DFT results

a PbTiO3(001) thin-film capacitor (polar tetragonal P4mm phase) with Ir-terminated IrAl(001) electrodes at zero bias (short circuit) (16 cation planes thick, ending in TiO2 below and PbO above, CsCl-type IrAl strained to fit the film, abrupt single-domain model, polarized away from the top interface) was studied in r2SCAN+rVV10 (remark: the same calculation in HSE06 missed its lab check; the electrode is strained by up to 8.3%; carriers spilled into the film in r2SCAN+rVV10, so barriers and fields reflect a pinned band edge, not the interface), where its electron barrier height for polarization directed away from the interface equals 0.64 eV, its n-type Schottky barrier with polarisation pointing towards the interface equals -0.23 eV, its φBp at the interface where P points from the electrode into the film equals 1.37 eV and its p-type Schottky barrier with polarisation pointing towards the interface equals 2.24 eV.

Within r2SCAN+rVV10, the short-circuited Pt/PbTiO3/Pt heterostructure (tetragonal P4mm film, all layers (001)-oriented) (17 cation planes thick, ending in PbO, fcc Pt strained to fit the film, abrupt single-domain model, with Sr in place of all the outermost cations at its top interface, polarized away from the top interface) (remark: the same calculation in HSE06 missed its lab check) is found to have an electron barrier height for polarization directed away from the interface of 1.64 eV, an n-type Schottky barrier with polarisation pointing towards the interface of 0.88 eV, a φBp at the interface where P points from the electrode into the film of 0.38 eV and a p-type Schottky barrier with polarisation pointing towards the interface of 1.14 eV.

Within LDA on r2SCAN+rVV10 geometries, a shorted BaTiO3 FeCAP (P4mm phase, (001) orientation) with SrO-terminated SrRuO3(001) on both sides (9 cation planes thick, ending in TiO2, cubic perovskite SrRuO3 strained to fit the film, abrupt single-domain model, polarity named as it started) (remark: the same calculation in HSE06 missed its lab check; the film is so thin that its interfaces distort its middle; the film lost most of its polarization as it relaxed) is found to have an electron barrier height for polarization directed away from the interface of 0.50 eV, an n-type Schottky barrier with polarisation pointing towards the interface of 0.42 eV, a φBp at the interface where P points from the electrode into the film of 1.23 eV and a p-type Schottky barrier with polarisation pointing towards the interface of 1.30 eV.

Within TASK on r2SCAN+rVV10 geometries, a shorted capacitor of wurtzite Al0.67Sc0.33N (0001) on Pt(111) and under Ti-ended TiN(111) (8 cation planes thick, ordered alloy with zigzag chains of the rarer cation, fcc Pt and rock-salt TiN strained to fit the film, abrupt single-domain model, polarized away from the top interface) (remark: the same calculation in HSE06 missed its lab check; the top electrode is strained by up to 5.6%) is found to have an electron barrier height for polarization directed away from the interface of 0.95 eV, an n-type Schottky barrier with polarisation pointing towards the interface of 2.74 eV, a φBp at the interface where P points from the electrode into the film of 3.11 eV and a p-type Schottky barrier with polarisation pointing towards the interface of 1.33 eV.

a shorted capacitor of wurtzite Al0.67Sc0.33N (0001) between Ti-ended TiN(111) electrodes (10 cation planes thick, ordered alloy with zigzag chains of the rarer cation, rock-salt TiN strained to fit the film, abrupt single-domain model) was studied in PBEsol on r2SCAN+rVV10 geometries (remark: the same calculation in HSE06 missed its lab check; the electrode is strained by up to 5.6%), where its electron barrier height for polarization directed away from the interface equals 0.53 eV, its n-type Schottky barrier with polarisation pointing towards the interface equals 1.50 eV, its φBp at the interface where P points from the electrode into the film equals 2.36 eV and its p-type Schottky barrier with polarisation pointing towards the interface equals 1.39 eV.

Within LDA on r2SCAN+rVV10 geometries, a BaTiO3(001) thin-film capacitor (polar tetragonal P4mm phase) with Co-terminated CoAl(001) electrodes at zero bias (short circuit) (16 cation planes thick, ending in TiO2 below and BaO above, CsCl-type CoAl strained to fit the film, abrupt single-domain model, polarized away from the top interface) (remark: the same calculation in HSE06 missed its lab check; sensitive to spin; carriers spilled into the film in r2SCAN+rVV10, so barriers and fields reflect a pinned band edge, not the interface) is found to have an electron barrier height for polarization directed away from the interface of 0.34 eV, an n-type Schottky barrier with polarisation pointing towards the interface of -0.17 eV, a φBp at the interface where P points from the electrode into the film of 1.42 eV and a p-type Schottky barrier with polarisation pointing towards the interface of 1.94 eV.

Within PBEsol on r2SCAN+rVV10 geometries, the short-circuited Ir/KNbO3/Ir heterostructure (tetragonal P4mm film, all layers (001)-oriented) (17 cation planes thick, ending in NbO2, fcc Ir strained to fit the film, abrupt single-domain model) (remark: the same calculation in HSE06 missed its lab check; sensitive to the k-mesh; carriers spilled into the film in r2SCAN+rVV10, so barriers and fields reflect a pinned band edge, not the interface) is found to have an electron barrier height for polarization directed away from the interface of 0.12 eV, an n-type Schottky barrier with polarisation pointing towards the interface of -0.53 eV, a φBp at the interface where P points from the electrode into the film of 1.42 eV and a p-type Schottky barrier with polarisation pointing towards the interface of 2.07 eV.

Within PBEsol with a finer k-mesh on r2SCAN+rVV10 geometries, a wurtzite AlN(0001) slab between two RuAl(110) contacts held at equal potential (single-domain film of 8 cation layers, abrupt interfaces, CsCl-type RuAl coherently strained to the film) (remark: the same calculation in HSE06 missed its lab check; the electrode is strained by up to 6.2%; an electrode reconstructed) is found to have an electron barrier height for polarization directed away from the interface of 2.21 eV, an n-type Schottky barrier with polarisation pointing towards the interface of 2.50 eV, a φBp at the interface where P points from the electrode into the film of 2.02 eV and a p-type Schottky barrier with polarisation pointing towards the interface of 1.73 eV.